DFT results

Calculations on tetragonal MnCdGa4 (space group I4/mcm) with DFT-PBE yield a formation enthalpy of 0.1 eV per atom.